Ir-193 Moessbauer spectrometry of Ir1 Ni3 (Imm2) was studied in DFT-r2SCAN, where its isomer shift against Ir metal (Ir) equals 1.07 mm/s.
Within DFT-r2SCAN, Ir-193 Moessbauer spectrometry of Al1 Co1 Ga1 Ir1 (P4mm) is found to have an isomer shift against Ir metal (Ir) of -0.65 mm/s.
Ir-193 Moessbauer spectrometry of B1 Ir1 Mg1 (P6₂22) was studied in DFT-r2SCAN, where its isomer shift against Ir metal (Ir) equals 0.23 mm/s.
The 193Ir Mössbauer spectrum of Rh14IrPt (Amm2) was studied in DFT-r2SCAN, where its isomer shift against Ir metal (Ir) equals 0.53 mm/s.
Within DFT-r2SCAN, Ir-193 Moessbauer spectrometry of B1 Ir1 Pd1 (P2₁/m) is found to have an isomer shift against Ir metal (Ir) of -0.11 mm/s.
Ir-193 Moessbauer spectrometry of Cu2 In2 Ir1 Pd1 Ti2 (P4̄m2) was studied in DFT-r2SCAN, where its isomer shift against Ir metal (Ir) equals 0.83 mm/s.
Ir-193 Moessbauer spectrometry of Ir1 O7 Sm3 (Pm) was studied in DFT-r2SCAN, where its isomer shift against Ir metal (Ir) equals -0.05 mm/s.
Ir-193 Moessbauer spectrometry of Ba1 Ir2 P2 (I4/mmm) was studied in DFT-r2SCAN, where its isomer shift against Ir metal (Ir) equals -0.47 mm/s.
Within DFT-r2SCAN, Ir-193 Moessbauer spectrometry of Ir1 Mg4 Pt1 Sn2 (P6̄m2) is found to have an isomer shift against Ir metal (Ir) of -0.06 mm/s.
Within DFT-r2SCAN, Ir-193 Moessbauer spectrometry of Cs1 F6 Hg1 Ir1 (P312) is found to have an isomer shift against Ir metal (Ir) of -2.74 mm/s.
The 193Ir Mössbauer spectrum of Ba2Cu2IrO6 (C2/m) was studied in DFT-r2SCAN, where its isomer shift against Ir metal (Ir) equals 0.08 mm/s.
Within DFT-r2SCAN, Ir-193 Moessbauer spectrometry of F6 Ir1 K2 Na1 (Fm3̄m) is found to have an isomer shift against Ir metal (Ir) of -3.01 mm/s and a quadrupole splitting (Ir) of 0.00 mm/s.